Q: What does PBEsol on HSE06 geometries give for Ge_Si–V_Si in Si (charge -1, spin 3/2, about C3v symmetry, nucleus: Ge with 3 Si at 2.44 Å, part of the defect, 3.43 Å from the atom with the most spin) (remark: the ground state is unsure)?
A: The net spin within the atom's Voronoi cell is 0.242 electrons.

Q: What does DD-PBE0 on HSE06 geometries give for the point defect V_Ge in zinc-blende SiGe [#216] (an ordered alloy, charge -3, spin 1/2, about C2v symmetry, nucleus: Si with 4 Ge at 2.40 to 2.43 Å, 4.32 Å from the atom with the most spin, mean of 4 alike) (remark: a lower, rearranged state exists; the state is in doubt)?
A: The net spin within the atom's Voronoi cell is 0.017 electrons.

Task: estimate the r²SCAN on HSE06 geometries result for the point defect Mg_Sn in rutile SnO2 [#136] (charge +1, spin 3/2, about Cs symmetry, nucleus: Sn with 6 O at 2.06 to 2.10 Å, 4.26 Å from the atom with the most spin, mean of 2 alike) (remark: a lower, rearranged state exists; the ground state is unsure).
Answer: net spin within the atom's Voronoi cell 0.000 electrons

Q: What does r²SCAN on HSE06 geometries give for C on O's site in monoclinic HfO2 [P21/c] (charge +1, spin 1/2, on the O site with 3 Hf at a mean 2.08 Å, about C1 symmetry, nucleus: O with 3 Hf at 2.05 to 2.13 Å, 2.72 Å from the atom with the most spin)?
A: The net spin within the atom's Voronoi cell is 0.032 electrons.

Task: estimate the r²SCAN on HSE06 geometries result for N on O's site in Si2N2O [Cmc21] (charge 0, spin 1/2, about Cs symmetry, nucleus: Si with 1 O at 1.62 Å and 3 N at 1.72 to 1.73 Å, 3.14 Å from the atom with the most spin, mean of 2 alike).
Answer: net spin within the atom's Voronoi cell 0.000 electrons

Q: What does PBEsol on HSE06 geometries give for O_C–P_Si in 4H-SiC (4H polytype, charge +2, spin 1/2, on the hexagonal site of C and the quasi-cubic site of Si, about Cs symmetry, nucleus: Si with 4 C at 1.87 to 1.92 Å, 3.09 Å from the atom with the most spin, mean of 2 alike)?
A: The net spin within the atom's Voronoi cell is 0.008 electrons.

Task: estimate the HSE result for the point defect Si_i in β-Si3N4 [#176] (charge -1, spin 1/2, about Cs symmetry, nucleus: Si with 1 N at 2.08 Å and 1 Si at 2.28 Å, part of the defect and with the most spin).
Answer: net spin within the atom's Voronoi cell 0.649 electrons, local s-channel spin population (PAW-sphere projection) 0.004 electrons, PAW-sphere p spin population of the atom 0.240 electrons and d-projected spin magnetization within the atom's PAW sphere 0.002 electrons

Q: What does r²SCAN on HSE06 geometries give for the point defect Fe_Al in corundum (Al2O3) (charge +2, spin 3/2, about C3 symmetry, nucleus: Fe with 6 O at 1.80 to 1.91 Å, part of the defect and with the most spin)?
A: The net spin within the atom's Voronoi cell is 2.495 electrons.

Task: estimate the DD-PBE0 on HSE06 geometries result for the point defect Fe_i in quartz (SiO2) [#154] (charge +2, spin 2, about C1 symmetry, nucleus: Fe with 5 O at 2.00 to 2.31 Å, part of the defect and with the most spin).
Answer: net spin within the atom's Voronoi cell 3.787 electrons

Task: estimate the PBEsol on HSE06 geometries result for H_i–H_i in rutile TiO2 [#136] (charge 0, spin 1, about C1 symmetry, nucleus: Ti with 6 O at 1.99 to 2.04 Å, 5.46 Å from the atom with the most spin).
Answer: net spin within the atom's Voronoi cell 0.373 electrons

Task: estimate the PBEsol on HSE06 geometries result for the point defect B_Si in hafnon (HfSiO4) (charge 0, spin 1/2, about Cs symmetry, nucleus: Hf with 8 O at 2.06 to 2.30 Å, 2.3 Å from the atom with the most spin).
Answer: net spin within the atom's Voronoi cell -0.006 electrons

Task: estimate the DD-PBE0 on HSE06 geometries result for a vacancy of Ga in zinc-blende GaAs [F-43m] (charge -2, spin 1/2, about C3v symmetry, nucleus: As with 3 Ga at 2.45 to 2.46 Å, with the most spin) (remark: sensitive to the k-mesh).
Answer: net spin within the atom's Voronoi cell 0.423 electrons

Task: estimate the r²SCAN on HSE06 geometries result for the point defect C_O in monoclinic HfZrO4 [#7] (polar orthorhombic phase, Hf and Zr in alternate (001) planes, charge +3, spin 1/2, on the O site with 2 Hf and 2 Zr at a mean 2.19 Å, about C1 symmetry, nucleus: Hf with 6 O at 2.03 to 2.29 Å and 1 C at 2.26 Å, 2.26 Å from the atom with the most spin).
Answer: net spin within the atom's Voronoi cell 0.073 electrons

Task: estimate the r²SCAN on HSE06 geometries result for the point defect C_O in ZnO (charge 0, spin 1, about C1 symmetry, nucleus: O with 4 Zn at 1.97 to 2.00 Å, 3.18 Å from the atom with the most spin, mean of 2 alike).
Answer: net spin within the atom's Voronoi cell 0.046 electrons

Q: What does HSE give for the point defect F_O in m-ZrO2 (charge 0, spin 1/2, on the O site with 3 Zr at a mean 2.09 Å, about C1 symmetry, nucleus: Zr with 7 O at 2.06 to 2.29 Å, 5.73 Å from the atom with the most spin)?
A: The net spin within the atom's Voronoi cell is 0.008 electrons, the local s-channel spin population (PAW-sphere projection) is 0.002 electrons and the d-projected spin magnetization within the atom's PAW sphere is 0.006 electrons.

Task: estimate the r²SCAN on HSE06 geometries result for V_Ga–V_P in GaP (charge +2, spin 1, about Cs symmetry, nucleus: P with 4 Ga at 2.36 to 2.37 Å, 3.87 Å from the atom with the most spin).
Answer: net spin within the atom's Voronoi cell 0.040 electrons